First-principles data

At the HISS level, Cu on Ti's site in anatase TiO2 (I41/amd) (net spin 5 μB at charge +2 and 4 μB at charge +1) (remark: the same atoms are lower as another defect; a lower electronic state was found; a real capture probably passes through an excited state; such barriers missed their lab check, and real ones can be far lower) shows a Marcus activation energy for electron capture by the defect in charge state +2 of 0.93 eV. According to hybrid DFT (HSE06), a defect pair of magnesium replacing hafnium and an oxygen vacancy in monoclinic HfO2 (P21/c) (3-coordinate O site, mean O–Hf bond length 2.08 Å, spin-only moments 0 μB (charge 0) and 1 μB (charge -1), charge 0 in a higher-lying local minimum) (remark: such barriers missed their lab check, and real ones can be far lower) has a Marcus activation energy for electron capture by the defect in charge state 0 of 0.00 eV. At the hybrid DFT (HSE06) level, a defect pair of arsenic replacing silicon and an interstitial hydrogen atom in 4H-SiC (Si k-site, spin moment 0 μB at q = +2, 1 μB at q = +1, not the ground-state structure at q = +2 but a metastable one) (remark: one charge is never the lowest (negative U); the pair isn't bound at some charges; the carrier changes its orbital on the way; one vibration describes it poorly; from an extrapolated curve; such barriers missed their lab check, and real ones can be far lower) shows a Marcus activation energy for electron capture by the defect in charge state +2 of 0.04 eV and a non-radiative hole-capture barrier by Marcus theory, starting from charge state +1 of 0.01 eV. At the HISS level, a defect pair of a substitutional gold dopant and an interstitial carbon atom in Si (overall spin moment 2 μB when the defect charge is +1, 1 μB when it is 0) (remark: the same atoms are lower as another defect; the spin is unsure; such barriers missed their lab check, and real ones can be far lower) shows a Marcus activation energy for electron capture by the defect in charge state +1 of 2.23 eV and a non-radiative hole-capture barrier by Marcus theory, starting from charge state 0 of 0.03 eV. According to HISS, a boron-vacancy complex in Ge (overall spin moment 1 μB when the defect charge is 0, 0 μB when it is -1) (remark: the spin is unsure; a lower electronic state was found; the pair isn't bound at some charges; such barriers missed their lab check, and real ones can be far lower) has a non-radiative hole-capture barrier by Marcus theory, starting from charge state -1 of 0.03 eV. According to hybrid DFT (HSE06), interstitial oxygen in bixbyite Y2O3 (overall spin moment 1 μB when the defect charge is -1, 0 μB when it is -2) (remark: one charge is never the lowest (negative U); the host also self-traps holes; such barriers missed their lab check, and real ones can be far lower) has a non-radiative hole-capture barrier by Marcus theory, starting from charge state -2 of 0.01 eV. At the DFT (r2SCAN) level, a defect pair of sulfur replacing oxygen and zirconium replacing silicon in quartz (SiO2) (P3221) (overall spin moment 1 μB when the defect charge is -1, 0 μB when it is -2) (remark: it has rearranged away from the named sites; one vibration describes it poorly; from an extrapolated curve; such barriers missed their lab check, and real ones can be far lower) shows a Marcus activation energy for electron capture by the defect in charge state -1 of 0.38 eV and a non-radiative hole-capture barrier by Marcus theory, starting from charge state -2 of 2.00 eV. At the hybrid DFT (HSE06) level, Br on O's site in bixbyite In2O3 (Ia-3) (net spin 1 μB at charge +2 and 0 μB at charge +1) (remark: from an extrapolated curve; such barriers missed their lab check, and real ones can be far lower) shows a Marcus activation energy for electron capture by the defect in charge state +2 of 0.28 eV. At the HISS level, an aluminum-vacancy complex in cubic C (Fd-3m) (overall spin moment 1 μB when the defect charge is 0, 2 μB when it is -1) (remark: such barriers missed their lab check, and real ones can be far lower) shows a non-radiative hole-capture barrier by Marcus theory, starting from charge state -1 of 1.13 eV. According to DFT (r2SCAN), carbon replacing lanthanum in hexagonal La2O3 (spin magnetic moments of 1 and 0 μB in charge states 0 and -1, respectively, metastable in charge state 0) (remark: it has rearranged away from the named sites; one charge is never the lowest (negative U); one vibration describes it poorly; the host also self-traps holes; such barriers missed their lab check, and real ones can be far lower) has a non-radiative hole-capture barrier by Marcus theory, starting from charge state -1 of 0.01 eV. According to DD-r2SCAN, cobalt replacing gallium in beta-Ga2O3 (6-coordinate Ga site, mean Ga–O bond length 2.00 Å, spin-only moments 2 μB (charge 0) and 3 μB (charge -1), charge 0 in a higher-lying local minimum) (remark: a lower electronic state was found; the host also self-traps holes; such barriers missed their lab check, and real ones can be far lower) has a non-radiative hole-capture barrier by Marcus theory, starting from charge state -1 of 0.36 eV. At the HISS level, sulfur replacing oxygen in ordered Hf0.5Zr0.5O2 (Pc) (O site, CN = 2 Hf + 2 Zr, ⟨d⟩ = 2.19 Å, M = 1 μB (q = +5) and 0 μB (q = +4), metastable geometry for q = +4) (remark: it has rearranged away from the named sites; one charge is never the lowest (negative U); an unsure charge correction; one vibration describes it poorly; a lower structure may be missing; such barriers missed their lab check, and real ones can be far lower) shows a Marcus activation energy for electron capture by the defect in charge state +5 of 1.01 eV. According to hybrid DFT (HSE06), a defect pair of a germanium vacancy and an interstitial hydrogen atom in zinc blende Si0.5Ge0.5 (ordered alloy, total magnetic moment 1 μB for q = 0 and 0 μB for q = -1) (remark: the same atoms are lower as another defect; the spin is unsure; from an extrapolated curve; such barriers missed their lab check, and real ones can be far lower) has a non-radiative hole-capture barrier by Marcus theory, starting from charge state -1 of 0.02 eV. At the hybrid DFT (HSE06) level, tungsten replacing aluminum in AlN (overall spin moment 1 μB when the defect charge is +2, 2 μB when it is +1) (remark: such barriers missed their lab check, and real ones can be far lower) shows a Marcus activation energy for electron capture by the defect in charge state +2 of 2.00 eV and a non-radiative hole-capture barrier by Marcus theory, starting from charge state +1 of 0.68 eV. According to DFT (r2SCAN), C on O's site next to interstitial H in alpha-Al2O3 (R-3c) (net spin 0 μB at charge +3 and 1 μB at charge +2, in a metastable form at charge +2) (remark: it has rearranged away from the named sites; one charge is never the lowest (negative U); one vibration describes it poorly; other motions may carry the capture; the carrier moves to other atoms on the way, and a lower barrier may exist; such barriers missed their lab check, and real ones can be far lower) has a Marcus activation energy for electron capture by the defect in charge state +3 of 0.30 eV. At the DFT (r2SCAN) level, a defect pair of carbon replacing arsenic and a gallium vacancy in GaAs (spin magnetic moments of 0 and 1 μB in charge states 0 and -1, respectively, metastable in charge state -1) (remark: the same atoms are lower as another defect; the pair isn't bound at some charges; other motions may carry the capture; one vibration describes it poorly; such barriers missed their lab check, and real ones can be far lower) shows a non-radiative hole-capture barrier by Marcus theory, starting from charge state -1 of 0.12 eV. According to HISS, vanadium replacing zirconium in m-ZrO2 (overall spin moment 1 μB when the defect charge is 0, 2 μB when it is -1) (remark: the carrier changes its orbital on the way; the host also self-traps holes; such barriers missed their lab check, and real ones can be far lower) has a non-radiative hole-capture barrier by Marcus theory, starting from charge state -1 of 0.26 eV. At the hybrid DFT (HSE06) level, a defect pair of carbon replacing silicon and germanium replacing silicon in beta-Si3N4 (P63/m) (spin magnetic moments of 1 and 0 μB in charge states +1 and 0, respectively, metastable in charge state 0) (remark: other motions may carry the capture; one vibration describes it poorly; from an extrapolated curve; such barriers missed their lab check, and real ones can be far lower) shows a Marcus activation energy for electron capture by the defect in charge state +1 of 2.33 eV. At the hybrid DFT (HSE06) level, Pt on Zn's site in wurtzite ZnO (P63mc) (net spin 0 μB at charge 0 and 1 μB at charge -1, in a metastable form at charge 0) (remark: from an extrapolated curve; such barriers missed their lab check, and real ones can be far lower) shows a Marcus activation energy for electron capture by the defect in charge state 0 of 0.10 eV and a non-radiative hole-capture barrier by Marcus theory, starting from charge state -1 of 0.55 eV. According to DD-r2SCAN, a defect pair of beryllium replacing gallium and a nitrogen vacancy in GaN (overall spin moment 0 μB when the defect charge is +2, 1 μB when it is +1) (remark: one charge is never the lowest (negative U); such barriers missed their lab check, and real ones can be far lower) has a Marcus activation energy for electron capture by the defect in charge state +2 of 0.44 eV, an Eb,p (classical, CC diagram, q = +1 before capture) of 0.04 eV and a non-radiative hole-capture barrier by Marcus theory, starting from charge state +1 of 0.03 eV. At the DFT (r2SCAN) level, mercury replacing tin in rutile SnO2 (overall spin moment 1 μB when the defect charge is +1, 2 μB when it is 0) (remark: one charge would lose its carrier to a band; the carrier changes its orbital on the way; from an extrapolated curve; such barriers missed their lab check, and real ones can be far lower) shows a Marcus activation energy for electron capture by the defect in charge state +1 of 0.43 eV, an Eb,p (classical, CC diagram, q = 0 before capture) of 0.17 eV and a non-radiative hole-capture barrier by Marcus theory, starting from charge state 0 of 0.18 eV. At the DD-r2SCAN level, antimony replacing gallium in GaP (overall spin moment 1 μB when the defect charge is +1, 0 μB when it is 0) (remark: other motions may carry the capture; such barriers missed their lab check, and real ones can be far lower) shows a Marcus activation energy for electron capture by the defect in charge state +1 of 0.44 eV. At the DD-r2SCAN level, a calcium vacancy in fluorite CaF2 (overall spin moment 0 μB when the defect charge is 0, 1 μB when it is -1) (remark: a lower electronic state was found; other motions may carry the capture; one vibration describes it poorly; such barriers missed their lab check, and real ones can be far lower) shows a Marcus activation energy for electron capture by the defect in charge state 0 of 0.63 eV. At the hybrid DFT (HSE06) level, carbon replacing oxygen in MgO (overall spin moment 0 μB when the defect charge is +4, 1 μB when it is +3) (remark: it has rearranged away from the named sites; one charge is never the lowest (negative U); an unsure charge correction; the carrier changes its orbital on the way; such barriers missed their lab check, and real ones can be far lower) shows a Marcus activation energy for electron capture by the defect in charge state +4 of 0.34 eV, an Eb,p (classical, CC diagram, q = +3 before capture) of 0.00 eV and a non-radiative hole-capture barrier by Marcus theory, starting from charge state +3 of 0.01 eV. According to DFT (r2SCAN), iron replacing germanium in rutile GeO2 (P42/mnm) (overall spin moment 3 μB when the defect charge is +1, 2 μB when it is 0) (remark: one charge would lose its carrier to a band; from an extrapolated curve; such barriers missed their lab check, and real ones can be far lower) has a Marcus activation energy for electron capture by the defect in charge state +1 of 1.71 eV and a non-radiative hole-capture barrier by Marcus theory, starting from charge state 0 of 0.20 eV. At the DD-r2SCAN level, a selenium antisite on the zinc site in ZnSe (overall spin moment 0 μB when the defect charge is +2, 1 μB when it is +1) (remark: a lower electronic state was found; the carrier changes its orbital on the way; such barriers missed their lab check, and real ones can be far lower) shows a Marcus activation energy for electron capture by the defect in charge state +2 of 0.86 eV, an Eb,p (classical, CC diagram, q = +1 before capture) of 0.09 eV and a non-radiative hole-capture barrier by Marcus theory, starting from charge state +1 of 0.09 eV. According to hybrid DFT (HSE06), nitrogen replacing oxygen in rhombohedral LaAlO3 (overall spin moment 1 μB when the defect charge is +4, 0 μB when it is +3) (remark: it has rearranged away from the named sites; from an extrapolated curve; such barriers missed their lab check, and real ones can be far lower) has a Marcus activation energy for electron capture by the defect in charge state +4 of 2.11 eV and a non-radiative hole-capture barrier by Marcus theory, starting from charge state +3 of 0.16 eV. According to hybrid DFT (HSE06), an aluminum vacancy in AlAs (overall spin moment 3 μB when the defect charge is 0, 2 μB when it is -1) (remark: the spin is unsure; the carrier changes its orbital on the way; such barriers missed their lab check, and real ones can be far lower) has a Marcus activation energy for electron capture by the defect in charge state 0 of 1.03 eV and a non-radiative hole-capture barrier by Marcus theory, starting from charge state -1 of 0.18 eV. At the DFT (r2SCAN) level, a defect pair of an indium vacancy and an interstitial hydrogen atom in monoclinic InGaZnO4 (P2/m) (cation-ordered model, 6-fold O-coordinated In site, mean neighbour distance 2.19 Å, spin moment 1 μB at charge -1 and 0 μB at charge -2) (remark: from an extrapolated curve; such barriers missed their lab check, and real ones can be far lower) shows a Marcus activation energy for electron capture by the defect in charge state -1 of 0.36 eV, an Eb,p (classical, CC diagram, q = -2 before capture) of 0.00 eV and a non-radiative hole-capture barrier by Marcus theory, starting from charge state -2 of 0.00 eV.